compound & space group & case & functional & result \\
\hline
Cu5Zn4Ga & R-3m & - & r2SCAN & net magnetization 0.00 Bohr magnetons per atom \\
Li$_{2}$PtSn & No. 216 & wavelength: 633, thickness: 10 & PBE & chroma C* 42; flat-surface absorptance averaged over the solar spectrum 27 %; luminous transmittance in daylight (10 nm film) 68 %; bandwidth of hyperbolic dispersion 0.00 eV; reflectance difference between polarizations at 633 nm 0 points; average C$_{abs}$/V of a small sphere in water (λ = 400–700 nm) 42.6 μm² per μm³ \\
KI$_{3}$O$_{8}$ & No. 113 & - & r2SCAN & E$_{f}$ -0.47 eV atom⁻¹ \\
CaNbO$_{3}$(OH) & No. 29 & - & r2SCAN & static relative permittivity 20.4 \\